Calculated properties

Q: What does r2SCAN+rVV10 and r2SCAN give for BaSrMgAs2 (Cmc21)?
A: The maximum longitudinal piezoelectric coefficient e33* is 0.61 C m⁻², the piezoelectric coefficient d33 maximized over crystal orientation is 19.7 pC/N, the highest shear-mode piezoelectric charge coefficient is 28.2 pC/N, the magnitude of the hydrostatic piezoelectric coefficient dh is 5.6 pC/N, the maximum g33 over all directions is 133 mV m/N and the maximum k_t² is 5.2 %.

Task: estimate the r2SCAN result for Cu2HgSiS4 (Pmn21).
Answer: maximum longitudinal piezoelectric coefficient e33* 0.44 C m⁻², piezoelectric coefficient d33 maximized over crystal orientation 5.0 pC/N, highest shear-mode piezoelectric charge coefficient 13.0 pC/N, magnitude of the hydrostatic piezoelectric coefficient dh 0.8 pC/N, maximum g33 over all directions 41.6 mV m/N and maximum k_t² 1.1 %